First-principles data

[r²SCAN + spin-orbit coupling] Ga2Mn6CN (space group Fm-3m, no. 225): m_orb(Mn) for M ∥ c = 0.011 μ_B, orbital moment of Mn for a-axis magnetisation = 0.008 μ_B
[r²SCAN + spin-orbit coupling] chromium niobium sulfide (CrNb2S6) (space group C2/m, no. 12): anisotropy constant K = 0.028 MJ/m³, magnetic anisotropy energy (MAE) = 0.031 meV per magnetic atom
[r²SCAN + spin-orbit coupling] Al2Pt2Ni2MnTi (space group P-4m2, no. 115): orbital moment of Pt for a-axis magnetisation = 0.017 μ_B
[r²SCAN + spin-orbit coupling] La3CuSiS7 (space group P63): intrinsic charge-carrier density (ni, 900 K) = 1.5e+15 cm^-3
[r²SCAN+rVV10] film of Tb (0001) [P6_3/mmc] on BiPO4 (10-10) [P3_121]: interface dipole = -1.90 eV
[r²SCAN] lanthanum palladium gold carbide (La6PdAu2C) (space group P2_1/c, no. 14): magnitude of e²qQ/h at the Au site = 209 MHz, highest nuclear quadrupole resonance frequency of gold = 119 MHz
[r²SCAN with HSE06 band edges] pyrochlore yttrium digermanate (space group Fd-3m, no. 227), point defect Gd_Y, in the growth that favours it most: formation energy ΔEf with the Fermi level at the center of the bandgap = 0.11 eV
[HSE06] α-lanthanum metaborate, point defect B_i (remark: further charges may be stable): triple acceptor level (2-/3-) above Ev = 6.30 eV, triple acceptor level (2-/3-) below Ec = 1.10 eV
[r²SCAN+rVV10] film of V2O5 (001) [P2_1/m] on C (110) [Fd-3m]: interfacial work of separation = 1.07 J m⁻², interface dipole = 1.92 eV
[r²SCAN] amorphous Co57Ni32Zr11 (remark: a learned potential made the glass; the density missed its lab check): mean coordination by solid-angle shells = 12.350, mean bond length by solid-angle shells = 2.568 Å
[HSE06] chalcopyrite cadmium silicon diarsenide, point defect As_Si: donor level (1+/0) above Ev = 1.11 eV, donor level (1+/0) below Ec = 0.32 eV, acceptor level (0/1-) above Ev = 1.27 eV, acceptor level (0/1-) below Ec = 0.16 eV
[r²SCAN with HSE06 band edges] strontium scandium aluminum oxide (Sr6Sc2Al4O15) (space group C2, no. 5), point defect Fe_Sc, in the growth that favours it most: formation energy E_f of the defect with charge +2 for a Fermi level at the top of the valence band = -1.11 eV, formation energy E_f of the defect with charge +1 for a Fermi level at the top of the valence band = -0.54 eV
[r²SCAN + spin-orbit coupling] ZrTi2In intermetallic (space group P4/mmm, no. 123): m_orb(Ti) for M ∥ c = -0.021 μ_B, orbital moment of Ti for a-axis magnetisation = -0.025 μ_B
[r²SCAN + spin-orbit coupling] strontium manganese gallium germanide (SrMnGa2Ge) (space group P4/mmm, no. 123): m_orb(Mn) for M ∥ c = 0.010 μ_B, orbital moment of Mn for a-axis magnetisation = 0.014 μ_B
[r²SCAN] Pd2La2AsPO2 (space group P4mm, no. 99): per-axis rms displacement of La atoms from equilibrium at 298 K = 0.077 Å, per-axis rms displacement of Pd atoms from equilibrium at 298 K = 0.101 Å, per-axis rms displacement of As atoms from equilibrium at 298 K = 0.094 Å, per-axis rms displacement of P atoms from equilibrium at 298 K = 0.099 Å, per-axis rms displacement of O atoms from equilibrium at 298 K = 0.085 Å
[r²SCAN+rVV10] rubidium copper iridium bromide (RbCuIrBr6) (space group C2, no. 5), 193Ir Mössbauer parameters: quadrupole splitting ΔEQ of Ir = -0.59 mm/s, Vzz(Ir) = -3.77 ×10²¹ V/m², EFG asymmetry parameter η at the Ir site = 0.22
[r²SCAN] Co3Ga2Al intermetallic (space group P4/mmm, no. 123): θCW = -137 K
[r²SCAN] copper magnesium oxide (Cu2MgO4) (space group I4_1/a, no. 88): h⁺ polaron eff. mass = 5.7 mₑ
[r²SCAN] europium rhenium oxide (Eu5Re2O12) (space group C2/m, no. 12): average atomic basin volume of europium from Bader analysis = 16.2 Å³, average atomic basin volume of rhenium from Bader analysis = 9.9 Å³, average atomic basin volume of oxygen from Bader analysis = 14.1 Å³
[AM05] C15 Cu2Mg: rigidity modulus μ of the isotropic aggregate = 42.8 GPa, E_iso = 113 GPa, ν_iso = 0.314, second-order elastic constant C11 = 146 GPa, second-order elastic constant C12 = 78.6 GPa, second-order elastic constant C13 = 78.6 GPa; vs lab value: shear modulus 36 GPa (Voigt average from measured stiffnesses), C11 123 GPa, C12 71.7 GPa
[r²SCAN] tantalum oxide phosphate (TaO(PO4)) (space group Cc, no. 9): electron polaron effective mass = 3.5 mₑ, hole polaron coupling constant (Froehlich alpha) = 9.28
[r²SCAN + spin-orbit coupling] radium zinc iridium oxide (Ra2ZnIrO6) (space group Fm-3m, no. 225): anisotropy constant K = 1.76 MJ/m³, magnetic anisotropy energy (MAE) = 1.5 meV per magnetic atom
[r²SCAN] Cu2Al2SeS3 (space group C2): largest linear electro-optic coefficient = 0.54 pm/V, largest EO figure of merit n³r = 8.42 pm/V, maximum electro-optic figure of merit n³r/ε (ε along the field) = 1.02 pm/V
[r²SCAN with HSE06 band edges] wolframite InTaO4 (space group P2/c), interstitial Ta, in the growth that favours it most (remark: further charges may be stable): formation energy ΔEf with the Fermi level at the center of the bandgap = 0.98 eV
[r²SCAN] strontium selenate (SrSeO4) (space group Cmcm, no. 63), at 300 K: ω at 50% κph accumulation = 55 1/cm
[r²SCAN] ScMgPt5Si2 (space group P4/mmm): Vzz(Si) = -0.45 ×10²¹ V/m²
[HSE06 + spin-orbit coupling] Sr3CaHf4O12 (space group Pm), holes: maximum PF/τ at 900 K = 42 ×10¹⁰ W/(m K² s)
[r²SCAN+rVV10] Sc (0001) on SiO2 (111) (α-cristobalite type): interfacial distance = 0.98 Å
[r²SCAN] Ba3Au2Al4 intermetallic (space group C2/m, no. 12), 197Au Mössbauer parameters: quadrupole splitting ΔEQ of Au = -1.89 mm/s, Vzz(Au) = -16.3 ×10²¹ V/m², EFG asymmetry parameter η at the Au site = 0.75
[r²SCAN with HSE06 band edges] HfOS (space group P213), S on O's site, in the growth that favours it most (remark: further charges may be stable): formation energy E_f of the defect with charge +3 for a Fermi level at the top of the valence band = 0.43 eV, formation energy E_f of the defect with charge +1 for a Fermi level at the top of the valence band = 0.89 eV
[r²SCAN] NiAgAu intermetallic (space group P4/nmm, no. 129), 197Au Mössbauer parameters: quadrupole splitting ΔEQ of Au = 0.09 mm/s, Vzz(Au) = 0.86 ×10²¹ V/m², EFG asymmetry parameter η at the Au site = 0.00
[r²SCAN] Hf2FeIr intermetallic (space group P4/mmm, no. 123): shear elastic modulus = 71.5 GPa, E = 190 GPa, Ranganathan–Ostoja-Starzewski anisotropy index = 0.06